{"compound": "4H-SiC", "space_group": "P63mc", "system": "Be–O defect pair (Be_Si–O_i), 4H polytype, charge -1, spin 1/2, on the quasi-cubic site of Si, about Cs symmetry, nucleus: C with 3 Si at 1.85 to 1.87 Å and 1 Be at 1.92 Å, 3.06 Å from the atom with the most spin", "method": "DD-PBE0 on HSE06 geometries", "isotropic ¹³C hyperfine coupling a [MHz]": 28.8, "axial ¹³C hyperfine coupling b (A∥ = a + 2b) [MHz]": 3.00, "net spin on the atom (in its Voronoi cell) [electrons]": 0.032}
{"compound": "gas-phase dissociation YCl3(PMe3) → YCl3 + PMe3", "method": "PBE0-D3(BJ)//ωB97X-D3(BJ)", "remark": "not checked against measurements", "bond dissociation energy at 0 K [eV]": 1.55}
{"compound": "a free-standing (100) film of 6 cation layers cut from cubic (Fm-3m) ZrO2", "system": "with 2 H2O taken up on each face per 26 Å² cell", "method": "r2SCAN on r2SCAN+rVV10 geometries", "remark": "the same calculation in r2SCAN+rVV10 missed its lab check; the film left that phase as it relaxed, and what it became depends on the search; the bare film was held to its symmetry", "energy change from the bare film (per H2O taken up, negative if favorable) [eV]": -2.328}
{"compound": "bilayer of GaSe-type Ga2SeTe (Se-Ga-Ga-Te from the bottom) on SnSe2 in AbC CaaC stacking", "system": "site letters run upward, cations lowercase and anions uppercase, layers constrained to equal in-plane lattice constants", "method": "HSE06-D3(BJ) on r2SCAN+rVV10 geometries", "remark": "not checked against measurements; sensitive to the layer spacing, which this method didn't relax", "energy relative to AbC AbbA stacking [meV per unit cell]": 134.41}